Computed values

With r²SCAN, we obtain for CsRbH2Br4 (space group I422, No. 97) a crystal density of 3.391 g/cc, a mean NN distance of 2.194 angstrom, a unit-cell edge length a of 7.657 angstrom, a unit-cell edge length c of 9.020 angstrom and a mean distance between the Br site and its first-shell neighbors of 1.704 angstrom.

With RS-DDH, we obtain for CsNaS (space group R-3m) a calculated lowest direct band-gap energy E_dir of 3.888 eV.

With DD-r2SCANH, we obtain for SrMoO4 (space group P4/nbm, No. 125) a calculated bandgap energy of 5.92 eV.

With HSE, we obtain for Pd3PtTe4 (space group C2/m, No. 12) a near-Fermi-level density of states (DOS, window half-width ≈ 0.4 eV) of 0.415 states/eV per atom, a highest Γ-point phonon frequency of the simulation cell of 173.5 cm^-1 and an energy of mixing ΔE_mix (reference states: PdTe and PtTe, both in space group P63/mmc) of -13.20 meV atom⁻¹.

With GGA-PBEsol, we obtain for RbH2SI (space group Pmma) an E_f of -0.76 eV per atom.

With r²SCAN, we obtain for Lu3ScSe3O4 (space group Amm2, No. 38) an E_f of -3.01 eV per atom.

Calculations on AgNiP (space group P4/nmm, No. 129) (in the MgNiP lattice) with GGA-PBEsol yield a ρ0 × λ (∥ c) of 10.40 10⁻¹⁶ Ω m².

Calculations on MgAgAuGeS4 (space group I-4, No. 82) with r²SCAN yield an average volume per atom of 22.1 Å^3/atom.

Calculations on Y6InAgZn4 (space group I4/mmm, No. 139) with r²SCAN yield a near-Fermi-level density of states (DOS, window half-width ≈ 0.4 eV) of 0.729 states/eV per atom.

With HSE, we obtain for CoAlSi (space group P21/m, No. 11) (under 6 GPa pressure) (remark: without LO-TO splitting) a top zone-centre optical mode of 488 cm^-1.

With HSE, we obtain for Sc3SiC (space group Pm-3m, No. 221) a calculated bandgap energy of 0.00 eV.

Calculations on Rb2LuGaCl6 (space group R-3, No. 148) with r²SCAN yield an E_f of -2.12 eV per atom.

With HSE06+D3(BJ), we obtain for BaBi2O4 (space group C2/m) a calculated bandgap energy of 3.67 eV.

Calculations on SnSH2 (space group Cm, No. 8) with AFQMC yield an E_coh of 2.960 eV per atom.

Calculations on Mg3Sc3Pt2 (space group P-62m, No. 189) with GGA-PBEsol (remark: without LO-TO splitting) yield a top zone-centre optical mode of 289 cm^-1.

With MACE-MPA-0 (machine-learned potential), we obtain for In4Al4P3As5 (space group Cm) an E_f of -0.37 eV per atom.